With HSE06, we obtain for Zn substituting for Cu in ZrCuGaGe [P4/nmm] (1 in 8) a substitutional energy of 0.0 eV.
With PET-OMat-S (machine-learned potential), we obtain for AuRuTi2 [P4/mmm] (remark: without LO-TO splitting) a highest optical phonon frequency at Γ of 300 cm⁻¹.
Calculations on I_Se in Ag2BaS2Se2Sn [C2] (1 in 8) with r2SCAN yield a lattice parameter along the a axis of 10.80 Å, a lattice parameter b of 7.447 Å, a c lattice constant of 7.052 Å, an average nearest-neighbor distance at the 2-coordinate dopant site of 2.975 Å and a relative change in volume per atom of 1.402 %.
With WC, we obtain for a (010)-oriented surface of ordered Ga0.5Al0.5As0.5Sb0.5 [Pmc2_1] (7.2 Å film) an E_vac − E_CBM of 4.1 eV.
Calculations on a (11-20)-oriented surface of AsISr2 [R-3m] (13.7 Å film) with EV93 yield an IP of 3.2 eV.
With HSE06, we obtain for a neutral O vacancy (3-fold site) in YTaO4 [Pmn21] (24-atom cell, from the pure elements) an E_f of 6.5 eV.
With MS0, we obtain for Na_In (6-fold site) in In3Se4 [R-3m] (1 in 12) a density of electronic states g(E) within roughly 0.4 eV on either side of the Fermi level of 0.099 states/eV per atom.
With LDA, we obtain for the (101) surface of Sc3Au2Cu [P4/mmm] (12.6 Å film) a density of electronic states g(E) within roughly 0.2 eV on either side of the Fermi level of 0.723 states/eV per atom.